When Sc2O2S (P-3m1) is calculated with r²SCAN, the bulk modulus is 150 GPa.
We ran GGA-PBEsol on Mo2Zr3 (R-3m) (at the lattice parameters of Ti3Mo2) (remark: doubtful) and found that its Drude plasma energy (in the basal plane) is 6.009 eV.
We ran GGA-PBEsol on AlTlCl2F4 (C2/m) and found that its bulk modulus is 25 GPa.
We ran r2SCAN+D4 on Cs2SeI4 (I4/mmm) (+1.5% biaxial strain in the (001) plane) (remark: without LO-TO splitting) and found that its highest zone-center phonon frequency is 136 cm⁻¹.
We ran r²SCAN on rubidium hexafluorotantalate (Fm-3m) (uniaxial strain ε = -1% along [001]) (remark: without LO-TO splitting) and found that its highest zone-center phonon frequency is 694 cm⁻¹.
When InAuAg2 (P4/mmm) is calculated with GGA-PBEsol, the volume is 17.8 Å³ per atom.
We ran r²SCAN on SnScSr (P4/nmm) and found that its formation energy is -0.68 eV per atom.
When ordered Si0.5Sn0.5 (R3m) is calculated with r²SCAN, the lowest optical phonon at the zone centre (negative if imaginary) is 33.56 cm⁻¹, the mean lattice thermal conductivity at 300 K is 61.59 W/(m K), the lattice thermal conductivity across the c axis at 300 K is 66.30 W/(m K), the lattice thermal conductivity along the c axis at 300 K is 52.16 W/(m K) and the mean lattice thermal conductivity at 300 K with a single isotope of each element is 77.38 W/(m K).